Computed values

r2SCAN molecular dynamics run on InGaZnO4, knocked-on oxygen atom, layered, Ga/Zn-ordered structure, axes b < a < c, bonded to 3 In and 1 Zn, 182-atom cell at 0 K, kicked about 3° off [001], 60° from pointing at a bonded neighbour, on a line that passes 1.7 Å from the Zn atom 4.1 Å ahead, one trajectory after a recoil of 14.3 eV (remark: may be off, as a trajectory didn't conserve energy well) finished: closest In-In approach in the cell = 3.13 Å, closest In-O approach in the cell = 1.80 Å, closest In-Zn approach in the cell = 3.28 Å, closest O-O approach in the cell = 2.06 Å, closest O-Zn approach in the cell = 1.75 Å, closest Zn-Zn approach in the cell = 2.97 Å